Simulation summary

hafnium iridium germanide (HfIrGe) in Pnma, neutral native Ir interstitial, 24 atoms per supercell, pure elements as reference | DFT-r2SCAN | formation energy: 4.17 eV
rubidium lanthanum bismuth selenide (Rb₂LaBiSe₄) in P2/m, neutral Rb vacancy (site 2 of 2), 32 atoms per supercell, pure elements as reference | DFT (LDA) (remark: doubtful: it includes the strain energy of another functional's geometry) | formation energy: 3.64 eV
Mg-Sc-Ir-Cu compound MgSc₄Ir₂Cu in R3̄m, neutral antisite Ir on the Sc sublattice (next to 1 Cu, 4 Ir, 3 Mg and 6 Sc), 32 atoms per supercell, pure elements as reference | DFT-r2SCAN | formation energy: 0.53 eV
silver tin antimonide (AgSn₄Sb₅) in I4/mmm, neutral Sb vacancy (next to 4 Ag and 2 Sn), 50 atoms per supercell, pure elements as reference | rSCAN (remark: doubtful: it includes the strain energy of another functional's geometry) | formation energy: 0.06 eV
RbSbTe2 in R3m, neutral F interstitial, 28-atom cell, from the pure elements | DFT-HSE06 (remark: doubtful: it includes the strain energy of another functional's geometry) | formation energy: -2.58 eV
sodium magnesium aluminum sulfide (NaMg₂AlS₄) in I4̄2m, neutral antisite Mg on the Na sublattice, 64 atoms per supercell, pure elements as reference | BEEF-vdW (remark: doubtful: it includes the strain energy of another functional's geometry) | formation energy: 1.90 eV
Hg2Sb2O7 in Fd-3m, neutral O vacancy (2-fold site), 44-atom cell, from the pure elements | DFT-r2SCAN | formation energy: 3.47 eV
Sn₃PtS₄Se₄ in P1, neutral Se vacancy (site 1 of 4), 24 atoms per supercell, pure elements as reference | r2SCAN+rVV10 (remark: doubtful: it includes the strain energy of another functional's geometry) | formation energy: 1.70 eV
Ta6Nb5 in C2/m, neutral Ta vacancy (site 3 of 3), 33-atom cell, Ta-rich | DFT-HSE06 (remark: doubtful: it includes the strain energy of another functional's geometry) | formation energy: 3.18 eV
magnesium yttrium scandium selenide (MgY₃Sc₃Se₈) in R3̄m, neutral Y vacancy, 30 atoms per supercell, pure elements as reference | MACE-MPA-0 (machine-learned potential) | formation energy: 1.41 eV
WCrCo2 in P4/mmm, neutral Cr vacancy, 32-atom cell, from the pure elements | DFT-r2SCAN | formation energy: 2.06 eV
In₃Ga₃P₂As₄ in P1, neutral As vacancy (site 4 of 4), 24 atoms per supercell, pure elements as reference | DFT-HSE06 (remark: doubtful: it includes the strain energy of another functional's geometry) | formation energy: 2.85 eV
AlPSSe₃ in P1, neutral antisite Se on the S sublattice, 36 atoms per supercell, pure elements as reference | DFT (LDA) (remark: doubtful: it includes the strain energy of another functional's geometry) | formation energy: 0.45 eV
Mg₃Zn₃S₄Te₂ in P3m1, neutral Te vacancy (next to 4 Mg), 36 atoms per supercell, pure elements as reference | DFT-r2SCAN | formation energy: 2.60 eV
Ti-Ta-W compound TiTa₂W₅ in I4/mmm, neutral antisite W on the Ti sublattice, 32 atoms per supercell, pure elements as reference | r2SCAN+SOC (remark: doubtful: it includes the strain energy of another functional's geometry) | formation energy: -0.47 eV
Ca3Pd2Ag in P4/mmm, neutral Ag vacancy, 24-atom cell, from the pure elements | MACE-MPA-0 (machine-learned potential) | formation energy: 0.67 eV
Sr-Sn compound Sr₅Sn₃ in Fmmm, neutral native Sn interstitial, 32-atom supercell, Sn-rich conditions | DFT (LDA) (remark: doubtful: it includes the strain energy of another functional's geometry) | formation energy: -0.12 eV
ordered In₀.₅Al₀.₅P₀.₇₅As₀.₂₅ in Cm, neutral Al vacancy (next to 1 As and 3 P), 32 atoms per supercell, pure elements as reference | DFT-PBEsol | formation energy: 3.10 eV
ordered CdS₀.₈₇₅Se₀.₁₂₅ in R3m, neutral H in an interstitial position, 48 atoms per supercell, pure elements as reference | DFT-r2SCAN | formation energy: 1.98 eV
cesium gold cadmium oxide (Cs₂AuCdO) in P1̄, neutral Cs vacancy (3-fold site), 30 atoms per supercell, pure elements as reference | DFT-PBEsol | formation energy: 1.22 eV
barium copper bismuth oxide (Ba₂CuBiO₆) in I4/mmm, neutral Cu vacancy, 40 atoms per supercell, pure elements as reference | DFT-HSE06 (remark: doubtful: it includes the strain energy of another functional's geometry) | formation energy: 5.67 eV
TiPt₄Se₈Te₂ in P3m1, neutral Cu in an interstitial position, 45 atoms per supercell, pure elements as reference | r2SCAN+D3(BJ) | formation energy: 0.48 eV
tin tungsten molybdenum sulfide (Sn₂WMo₂S₁₀) in P1, neutral S vacancy (site 3 of 6), 30 atoms per supercell, pure elements as reference | rVV10 | formation energy: 0.89 eV
Y-In compound Y₃In₄ in R3̄, neutral Y vacancy, 28-atom supercell, Y-rich conditions | DFT-PBEsol | formation energy: 1.43 eV
barium titanium nitride (BaTiN₂) in P4/nmm, neutral N vacancy (4-fold site), 32 atoms per supercell, pure elements as reference | r2SCAN+D3(BJ) | formation energy: 3.34 eV
Ta-Nb-W compound Ta₄NbW₁₁ in P4̄m2, neutral Ta vacancy (next to 8 W), 32 atoms per supercell, pure elements as reference | r2SCAN+SOC (remark: doubtful: it includes the strain energy of another functional's geometry) | formation energy: 4.65 eV
CuP2O4H4 in P21/c, neutral H interstitial, 44-atom cell, from the pure elements | r2SCAN+D3(BJ) | formation energy: 0.48 eV
strontium silver telluride (SrAg₂Te₂) in I4/mmm, neutral antisite Ag on the Sr sublattice, 25 atoms per supercell, pure elements as reference | SCAN+rVV10 | formation energy: 4.52 eV
Co-Pt compound Co₂Pt in Pnma, neutral antisite Co on the Pt sublattice, 24-atom supercell, Co-rich conditions | DFT-r2SCAN | formation energy: 0.09 eV
ordered Sn₀.₄₃₇₅Ge₀.₅₆₂₅ in P3m1, neutral Ge vacancy (site 9 of 9), 48-atom supercell, Ge-rich conditions | DFT-r2SCAN (remark: doubtful) | formation energy: 1.59 eV
Zn-Ir-Sn compound ZnIr₂Sn₂ in P3̄m1, neutral antisite Ir on the Zn sublattice, 30 atoms per supercell, pure elements as reference | r2SCAN+SOC (remark: doubtful: it includes the strain energy of another functional's geometry) | formation energy: 1.45 eV
strontium iron nickel oxide (Sr₂FeNiO₆) in Fm3̄m, neutral Fe vacancy, 40 atoms per supercell, pure elements as reference | r2SCAN+rVV10 (remark: doubtful: it includes the strain energy of another functional's geometry) | formation energy: 8.39 eV